DFT results

Formula; Symmetry; Case; Theory; Remark; Result
2H-AlN; -; substitutional arsenic impurity at the aluminum site (As_{Al}), charge -3, spin 1/2, about C1 symmetry, nucleus: Al with 4 N at 1.87 to 1.95 Å and 1 As at 2.52 Å, 2.52 Å from the atom with the most spin; hybrid DFT (HSE06); "this charge is never the stable one; the isotropic part lacks core polarization"; "principal ²⁷Al hyperfine value (smallest in size) 17.0 MHz; principal ²⁷Al hyperfine value (middle in size) 17.3 MHz; principal ²⁷Al hyperfine value (largest in size) 43.5 MHz"
4H-SiC; -; substitutional hafnium impurity at the silicon site (Hf_{Si}), 4H polytype, 0 charge state, Si site with 4 C neighbors at 1.88–1.89 Å; DFT (r2SCAN); "such values missed their lab check; the frozen core may make Si's shifts 10 to 20% too large"; "initial-state Si 2p binding-energy shift from the perfect crystal (mean over 9 atoms 3.1 Å from the defect's centre) -0.01 eV; initial-state Si 2p binding-energy shift from the perfect crystal (one atom 3.2 Å from the defect's centre) 0.01 eV; initial-state Si 2p binding-energy shift from the perfect crystal (one atom 4.9 Å from the defect's centre) 0.16 eV"
reaction ring-C6* → chain-C6* on Ru/Si-terminated CsCl-type RuSi(110); -; chain-C6: a chain of bare carbon atoms, ring-C6: a ring of bare carbon atoms; rev-vdW-DF2; "not checked against measurements; the surface itself rearranges"; reaction energy (each species adsorbed separately) 0.13 eV
bare (0001) face of ruthenium; -; full inhibitor layer of C6H6 (bound by C6H6 → C6H6*), 1.57 nm² supercell, coverage of 2.5 molecules/nm²; r2SCAN+rVV10; -; "diameter of the widest opening once the most weakly held molecule is removed 4.4 Å; fraction of the surface covered by the molecules' van der Waals spheres 0.86; diameter of the widest opening 1.4 Å; mean height of the molecules' top atoms above the surface 2.7 Å"
wurtzite AlN with 6.25% Be on the cation sublattice compensated by V_N on 2.08% of N sites; -; 0 GPa, Al45Be3N47 quasirandom supercell, single configuration; DFT (PBEsol); -; longitudinal sound speed along c at open circuit 10.62 km/s
gas-phase reaction Ir(Me-amd)(chd) + NH3 → Ir(NH2)(chd) + HMe-amd; -; Me-amd: N,N'-dimethylacetamidinato, chd: 1,3-cyclohexadiene; transition-state theory on r2SCAN-D4//PBE0-D3(BJ); "not checked against measurements; the saddle lies below the separated products; the reactants first form a complex; the barrier from the reactants' complex may be much higher"; "log10 of the rate per molecule in s⁻¹ under 100 Pa of the co-reactant (200 °C) 0.1; log10 of the rate per molecule in s⁻¹ under 100 Pa of the co-reactant (300 °C) 1.7; log10 of the rate per molecule in s⁻¹ under 100 Pa of the co-reactant (400 °C) 2.8"
amorphous GaZnO_x (Ga/Zn = 1/1); -; "Ga atom (bonded to 4 O; 3.86 Å from the defect) at interstitial H (charge -1; as a hydroxyl; nearest metals Ga at 2.4 Å, Zn at 2.4 Å, Zn at 2.7 Å, Zn at 3.1 Å and Zn at 3.2 Å)"; LAK on r2SCAN geometries; "such values missed their lab check; a learned potential made the glass; metals trap two of the electrons, and in HSE06 such forms are almost never as stable as charge +1; includes a lasting rearrangement of the glass"; quadrupole coupling C_Q of ⁷¹Ga 13.1 MHz
pseudomorphic V on Au(110); -; -; rev-vdW-DF2; "the same calculation in r2SCAN+rVV10 missed its lab check on wetting; a layer relaxed to another structure in this method"; "energy per atom to add monolayer 2 from the unstrained bulk metal 0.44 eV; energy per atom to add monolayer 3 from the unstrained bulk metal -0.14 eV"
am-InGaZnO4; -; O atom (neighbours Ga at 1.93 Å (which has 6 O), In at 2.16 Å (5 O), In at 2.19 Å (5 O)), quenched structure 4, no defects, broadening of 1 eV, energy axis shifted so the ZnO peak matches experiment; LAK with a full core hole on r2SCAN geometries; "not checked against measurements; a learned potential made the glass"; "peak cross-section of the O K-edge absorption (1st of 3 peaks) 0.68 Mb; peak cross-section of the O K-edge absorption (2nd of 3 peaks) 1.00 Mb; peak cross-section of the O K-edge absorption (3rd of 3 peaks) 0.88 Mb"
rock-salt TiN(111)–fcc Al(111) boundary where TiN ends in a plane of Ti atoms; -; stacking listed from the bottom, up to 3% strain, close-packed rows aligned; DFT (r2SCAN); "this method missed its lab check; an idealized interface"; work of adhesion (between the lower TiN and the upper Al) 4.17 J/m²
C; Fd-3m, No. 227; arsenic–magnesium complex (As_{C}–Mg_{C}), most stable configuration of each charge state; hybrid DFT (HSE06); -; "transition level above valence band (0/-1) 3.26 eV; pressure coefficient of the transition level's height above the valence band (0/-1) 8 meV/GPa; pressure coefficient of the transition level's depth below the conduction band (0/-1) -3 meV/GPa"
adsorbate-free W (110) facet; -; "Cl atom (in BCl; bonded to B) of reacted BCl3 (split into BCl (on W) and 2 × Cl (on W)), coverage 0.88 × 10¹⁴ cm⁻²"; PBEsol ΔSCF on r2SCAN+rVV10 geometries; "not checked against measurements; other products may be lower"; core-level Cl 2p3/2 binding-energy shift (relative to Cl bonded to B in gaseous BCl3, after adding the adsorbate-free surface's work function) -3.44 eV
the aqueous oxidation of the Si-Si bond of SiH3-SiH3 (a cluster model of silicon) by H2O2 with HCl; -; 3 further explicit waters, etchant at 1 mol/L, its parts already together, an alternative to the lowest path found, multistep oxidation; PBE0-D3(BJ)/SMD//B3LYP-D4; this method missed its lab check; Gibbs energy barrier at 25 °C (largest rise from the reactants or any minimum reached first) 145.2 kJ/mol
an isolated pair of neutral H and Y atoms; -; lowest electronic state found; scalar-relativistic r2SCAN; -; "energy of the next electron configuration found above the lowest (0.05 Å apart) 0.08 eV; energy of the next electron configuration found above the lowest (0.07 Å apart) 0.17 eV; energy of the next electron configuration found above the lowest (0.1 Å apart) 0.14 eV; energy of the next electron configuration found above the lowest (0.125 Å apart) 0.13 eV; energy of the next electron configuration found above the lowest (0.15 Å apart) 0.13 eV; energy of the next electron configuration found above the lowest (0.2 Å apart) 0.14 eV"
Cu(CF3C(O)CC(CF3)O)(hfac) adsorbed on Cu(111); -; hfac: hexafluoroacetylacetonate; rev-vdW-DF2; -; "net Bader charge on the adsorbate -1.26 e; work function change on adsorption (one adsorbate per 1.41 nm²) 0.57 eV; highest harmonic wavenumber of the adsorbate 3132 cm-1"
tetragonal (P42/nmc) ZrO2:Sm with Sm at a cation-site fraction of 6.25% and compensating V_O at an O-site fraction of 1.56%; -; 0 GPa, Zr30Sm2O63 quasirandom supercell, single configuration; DFT (PBEsol); not checked against measurements; mean optical permittivity 5.53
clean Ru(0001) surface versus an a-TiO2 surface with 4.1 OH groups per nm²; -; "initial uptake of tricarbonyl(trimethylenemethane)ruthenium after the inhibitor trimethoxy(propyl)silane (100 Pa; a layer with a one-molecule gap in each cell wherever it stays), partial pressure of the precursor: 10 Pa"; transition-state theory on r2SCAN+rVV10 (no better than guessing on published processes); "this method missed its lab check on sticking probabilities; first steps on ideal surfaces, not a film's selectivity; one patch of a glass that a learned potential made; this approach missed its lab check on selectivity; uptake on Ru(0001) may be too high"; log10 of the uptake rate on Ru(0001) over that on TiO2 (150 °C) 11.0
a-Al2O3 slab with 7.2 surface OH per nm²; -; reaction O-H* + Hf(NO3)4 → O-Hf(NO3)3* + HNO3, lateral cell area 1.11 nm², under 10 Pa of gas; transition-state theory on HSE06-D3(BJ)//r2SCAN+rVV10; "r2SCAN+rVV10 missed its lab check on sticking probabilities; one patch of a glass that a learned potential made; other bonds change too; the slab has a lower form"; "log10 of the reverse rate constant in s⁻¹ (250 °C) 10.5; log10 of the reaction probability per collision (250 °C) 0.0"
amorphous mixed oxide of indium, gallium and zinc in the atomic proportions 2:2:1; -; "O atom (bonded to 2 In and 1 Ga; 2.76 Å from the defect) at interstitial H (charge -1; as H on metal; nearest metals In at 1.9 Å, In at 2.0 Å, In at 2.8 Å, In at 3.1 Å and In at 3.4 Å)"; DFT (r2SCAN); "not checked against measurements; a learned potential made the glass; usually not the lowest form at this charge; without the cell's charged background, about 0.2 eV higher per unit of positive charge; with the core hole its sign may differ"; "initial-state O 1s binding-energy shift (relative to its element's mean in the defect-free film) -0.20 eV; initial-state O 1s binding-energy shift (relative to the same atom without the defect) -0.16 eV"
gas-phase ligand exchange between WOCl4 and AlH(CH3)2 to form WH(O)Cl3 and Al(CH3)2Cl; -; -; ωB97M-V//ωB97X-D3(BJ); not checked against measurements; "reaction enthalpy at 298 K -102.0 kJ/mol; Gibbs energy of reaction at 100 °C and 1 bar -108.9 kJ/mol; Gibbs energy of reaction at 200 °C and 1 bar -110.8 kJ/mol; Gibbs energy of reaction at 300 °C and 1 bar -112.6 kJ/mol; Gibbs energy of reaction at 400 °C and 1 bar -114.3 kJ/mol"
perovskite BaTiO3 with 2 Sn for Ti in 8 formula units; -; one quasi-random cell, stress-free; HSE06 on r2SCAN+rVV10 geometries; not checked against measurements; energy relative to 0.75 perovskite BaTiO3 + 0.25 perovskite BaSnO3 -5.1 meV per formula unit
a Si dangling bond (backed by three C) with N in place of the Si near the interface of Al2O3 on 4H-SiC(0001); -; 0.9 Å into the 4H-SiC from interface 1, the Si face, (0001), of 4H-SiC against Al2O3; HISS; "one site in one model; one charge is only metastable; the same calculation in HSE06 missed its lab check"; transition level above valence band of 4H-SiC (+2/+1) -0.25 eV
isolated Co⁰–Ba⁰ atom pair; -; lowest state found, impact parameter b = 0, vs. Ecm; scalar-relativistic LDA; not checked against measurements; "distance of closest approach (at 1000 eV) 0.627 Å; distance of closest approach (at 3000 eV) 0.4514 Å"
TiSi; Pnma; H trapped at a vacancy of Si; DFT (r2SCAN); not checked against measurements; "log10 of the vacancies per host atom needed to trap half of the H (100 °C) -16.0; log10 of the vacancies per host atom needed to trap half of the H (400 °C) -9.0; log10 of the vacancies per host atom needed to trap half of the H (800 °C) -5.8"
splitting of adsorbed Ta(NH)I2 into adsorbed TaNI2 and one hydrogen adatom on the nitrogen-terminated (10-11) plane of epsilon-phase TaN; -; -; r2SCAN+rVV10//rev-vdW-DF2; this method puts whole depositions too far uphill; reaction energy (each species adsorbed separately) -0.68 eV
ZrO2 in the polar orthorhombic Pca2_1 phase; -; lattice-matched to the polar phase's (111) plane under -1% biaxial strain, in its own preferred orientation by energy; r2SCAN+rVV10; -; "effective coordination number of Zr 6.8; mean bond length of Zr 2.140 Å; effective coordination number of O 3.4; mean bond length of O 2.139 Å"
amorphous mixed oxide of indium, gallium and zinc in the atomic proportions 1:2:1; -; "O atom (bonded to 3 Ga and 1 Zn; to 2 Ga and 1 Zn without the defect; 2.66 Å from the defect) at interstitial H (charge -1; as a hydroxyl; nearest metals Ga at 2.5 Å, Ga at 2.6 Å, Ga at 2.6 Å, Ga at 2.6 Å and In at 2.6 Å)"; DFT (r2SCAN); "such values missed their lab check; a learned potential made the glass; metals trap two of the electrons, and in HSE06 such forms are almost never as stable as charge +1"; "quadrupole coupling C_Q of ¹⁷O 4.04 MHz; field-gradient asymmetry η 0.04"
pristine TiN(100); -; inhibitor layer of butylphosphonic acid (bound by BuPO3H2 → PC4H10O3* + ½ H2), simulation cell cross-section 1.78 nm²; r2SCAN+rVV10; "this method missed its lab check on layers' densities and losses; its electronic state is in doubt"; "reaction energy per added molecule (from 3.9 to 4.5 per nm²) -3.71 eV; reaction energy per added molecule (from 4.5 to 5 per nm²) -3.52 eV; reaction energy per added molecule (from 5 to 5.6 per nm²) -3.58 eV; reaction energy per added molecule (from 5.6 to 6.2 per nm²) 6.94 eV"
Ni(tmeda)Cl2 adsorbed on Si-terminated NiSi2(111); -; tmeda: tetramethylethylenediamine; rev-vdW-DF2; some starts fell apart, so it may be short-lived; "shortest bond from adsorbate Cl to surface Si 2.29 Å; longest Ni-N bond length within the adsorbate 2.06 Å; longest C-N bond length within the adsorbate 1.49 Å; C-C bond length within the adsorbate 1.51 Å; longest Ni-Cl bond length within the adsorbate 2.30 Å"
bare Si0.5Ge0.5(100) in the p(2×2) buckled-dimer reconstruction; -; reaction PH2(tBu) → PH(tBu)* + H* (PH2(tBu) = (tert-butyl)phosphine), lateral cell area 1.22 nm², under 10 Pa of gas; transition-state theory on HSE06-D3(BJ)//r2SCAN+rVV10; "r2SCAN+rVV10 missed its lab check on sticking probabilities; a lower path may exist; one random arrangement of the alloy"; "Arrhenius activation energy of the reaction from the adsorbed state (250 °C) 0.93 eV; log10 of the rate constant of the reaction from the adsorbed state in s⁻¹ (250 °C) 3.8; log10 of the reverse rate constant in s⁻¹ (250 °C) 2.2; log10 of the forward rate per site in s⁻¹, ignoring the reverse reaction (250 °C) 3.7"
gas-phase fragmentation [P(OH)2]⁺ → [P(OH)]⁺ + OH; -; -; ωB97M-V//ωB97X-D3(BJ); not checked against measurements; dissociation energy at 0 K 5.41 eV
gas-phase reaction Sc(acac)3 → Sc(CH3C(O)CHCO)(acac)2 + CH3; -; acac: acetylacetonate; r2SCAN+rVV10//PBE0-D3(BJ); not checked against measurements; reaction enthalpy at 298 K 355.5 kJ/mol